Computed values

formula  space group  case  method  remark  result
ZrS3  P21/m  freestanding sheet, 2 layers thick  MS-PBEl  -  ionization potential 6.08 eV
TaMo3Se7Te  P3m1  neutral vacancy on the selenium sublattice (site 2 of 7), supercell of 36 atoms  PBEsol+DMFT  -  largest long-lived d-shell local moment in the paramagnetic state 0.062 μB; maximum instantaneous local moment of a d shell 1.770 μB
Cs2PdI2Br4  I4/mmm  selenium dopant on a bromine site, 1-in-16 replacement  r2SCAN+rVV10  doubtful  ΔE_sub 1.71 eV
L21 HfNi2Al (110)  -  6.4 Å thick film  r²SCAN  -  electron work function 4.00 eV